{"compound": "Ni3Pb2", "space_group": "R-3m", "method": "DFT (PBEsol)", "DOS within ~0.2 eV of EF [states/eV per atom]": 0.713}
{"compound": "InZnSiN3", "space_group": "Cc, #9", "system": "+2.4% biaxial strain in (001), no Poisson relaxation", "method": "DFT (r2SCAN)", "remark": "doubtful", "hole effective mass (harmonic mean over directions) [m_e]": 0.823}
{"compound": "Cs2FI", "space_group": "R-3m, #166", "system": "P = 1.5 GPa", "method": "DFT (PBE)", "low-frequency dielectric constant": 7.2}
{"compound": "HfVW", "space_group": "Imma, #74", "method": "DFT (PBE)", "unit cell dimension a [Å]": 5.276, "unit-cell parameter b [Å]": 5.298, "cell length c [Å]": 7.429, "D_calc [g/cm3]": 13.22, "average nearest-neighbour interatomic distance [Å]": 2.784}